Computed values

When Re2C (P63/mmc) is calculated with PET-MAD-S 1.6 (machine-learned potential), the E_f is -0.12 eV per atom. We ran PBEsol on A-type Lu2O3 (P-3m1) and found that its electron effective mass is 0.39 mₑ. We ran PBEsol on a gallium dopant on a germanium site in MgCoGeO₄ (Imma) (1 out of 4) (remark: doubtful) and found that its total magnetization of the cell is 0.000 μ_B and its maximum local spin moment is 2.428 μ_B. We ran PBE on PdPtCd₄Zn₂ (Pmm2) and found that its density of states within about 0.4 eV of the Fermi energy is 0.346 states/eV per atom. We ran r²SCAN on HfNbZr2Ti2N6 (Amm2) and found that its density of states within about 0.4 eV of the Fermi energy is 0.385 states/eV per atom and its HfZrTiN₃–NbZrTiN₃ mixing energy (I4mm endmembers as reference) is 4.338 meV atom⁻¹. We ran SevenNet-l3i5 (machine-learned potential) on Pb₂Sb₃AsO₁₂ (P312) and found that its θD from the mean sound velocity is 346.2 K. As measured, bulk BP (phase not stated) has a band gap of 2.1 eV (indirect, approximate). We ran HSE06 on the (10-10) surface of wurtzite BP (P63mc) (16.5 Å film) and found that its theoretical band-gap energy is 1.18 eV. When the (0 1 0) face of TiMo₂ (Fmmm) (film 9.1 angstroms in thickness) is calculated with r2SCAN+rVV10, the electron work function is 4.68 eV. When the (1 0 0) face of MoCoNiCu (I-4m2) (film 5.4 angstroms in thickness) is calculated with PET-OMat-S (machine-learned potential), the surface formation energy is 2.43 J m-2. When Mg3ZnO4 (Pmmm) is calculated with PBE, the theoretical band-gap energy is 3.01 eV. Experiment gives Cu (Fm-3m) a mean surface energy of 1.67 J/m² (solid-vapour, used for boundary data at 1065 C). We ran PBE+D3 on the (1 1 1) face of Cu (copper) (film 8.4 angstroms in thickness) and found that its surface formation energy is 2.20 J m-2. When the (1 0 0) face of RhCuAl₄ (I422) (film 9.0 angstroms in thickness) is calculated with PBEsol, the surface formation energy is 1.71 J m-2. We ran PBEsol on ZrMo2N3 (Cmc21) and found that its V/N is 10.5 Å³ per atom. We ran PBE+D3(BJ) on In₂SeS (Cm) and found that its theoretical band-gap energy is 0.55 eV. We ran PBEsol on GeSn5N8 (Pm) and found that its average distance from Sn to its 4 nearest neighbors is 2.040 Å. When a tin dopant on a phosphorus site in Na₄HgP₂ (R-3m) (1 out of 8) is calculated with LAK, the theoretical max. energy gap near EF is 0.505 eV and the theoretical E_LUMO − E_HOMO is 0.000 eV.